Simulation summary

When Mo(Se)^{0} (next to 2 Mo and 1 W) in a sheet of WMoVSe6 (27-site supercell) is calculated with DFT-PBEsol (remark: doubtful), the work function is 4.69 eV.
We ran DFT-PBEsol on the (110) surface of Y3ScAg2 in P4/mmm (10.0 Å film) and found that its work function is 3.17 eV.
We ran BEEF-vdW on the (110) face of Mg2Y3Ag in #123 (7.8-Å-thick slab) and found that its work function is 3.63 eV.
We ran rev-vdW-DF2 on the (100) face of HfTaSi in #129 (11.3-Å-thick slab) and found that its work function is 4.42 eV.